Computed values

Q: What does DFT (PBEsol) give for Li₂Se₃Sn (space group No. 44)?
A: The K0 is 29 GPa.

Q: What does DFT (PBEsol) give for Ag₃AlGa₂Li₃Sc₃ (space group No. 44)?
A: The K0 is 83 GPa.

Task: estimate the r2SCAN meta-GGA result for disilver selenide (Ag₂Se) (space group No. 19).
Answer: K0 66 GPa

Q: What does HSE06 hybrid DFT give for NbNiTa (space group No. 46)?
A: The K0 is 221 GPa.

Q: What does DFT (PBEsol) give for BaTe₂Y (space group No. 166)?
A: The K0 is 48 GPa.

Q: What does MACE-MPA-0 (machine-learned potential) give for Ta6PdSb (space group Pm-3)?
A: The K0 is 231 GPa.

Task: estimate the PET-MAD-S 1.6 (machine-learned potential) result for Lu₆P₃Se₂Te (space group No. 12).
Answer: K0 86 GPa

Q: What does PET-MAD-S 1.6+D3(BJ) (machine-learned potential) give for Cd2Hg3Te5 (space group R3m)?
A: The K0 is 41 GPa.

Q: What does PET-OMAD-S+D3(BJ) (machine-learned potential) give for Al₂Au₂SSe₃ (space group No. 5)?
A: The K0 is 53 GPa.

Task: estimate the DFT (PBEsol) result for CsSiO6I (space group P312).
Answer: K0 65 GPa

Q: What does WC give for NaInS2 (space group P-3m1)?
A: The K0 is 49 GPa.

Q: What does PET-MAD-S 1.6+D3(BJ) (machine-learned potential) give for Bi₂In₄PSb (space group No. 82)?
A: The K0 is 45 GPa.

Task: estimate the DFT (PBEsol) result for MoNiPt₂ (space group No. 123).
Answer: K0 274 GPa

Q: What does DFT (PBEsol) give for Ag₄Al₃InSc₄ (space group No. 44) (remark: doubtful: it relaxed to a cell whose proportions differ from the given one's by over 8%)?
A: The K0 is 90 GPa.

Q: What does DFT (PBEsol) give for Pt4InGa3Ge4 (space group P-43m)?
A: The K0 is 127 GPa.

Q: What does DFT (PBEsol) give for Cu₂InSb₂Sn (space group No. 160)?
A: The K0 is 74 GPa.

Q: What does MACE-MPA-0+D3(BJ) (machine-learned potential) give for BaCaO₈Sn₃ (space group No. 8)?
A: The K0 is 104 GPa.

Q: What does DFT (PBEsol) give for ordered MgSe₀.₅Te₀.₅ (space group No. 166)?
A: The K0 is 56 GPa.

Q: What does DFT (PBEsol) give for C₃NbSi₂ (space group No. 44)?
A: The K0 is 206 GPa.

Q: What does DFT (PBEsol) give for GeO₁₀Si₃Sr₂ (space group No. 2)?
A: The K0 is 126 GPa.

Q: What does DFT (PBEsol) give for Ir7Rh (space group Fm-3m)?
A: The K0 is 377 GPa.

Task: estimate the r2SCAN meta-GGA result for MnVZr₂ (space group No. 166) (remark: doubtful).
Answer: K0 83 GPa

Task: estimate the GAM result for In4PAsSb2 (space group R3m).
Answer: K0 36 GPa

Task: estimate the PET-OMAD-S (machine-learned potential) result for AlHfIrOs (space group No. 216).
Answer: K0 228 GPa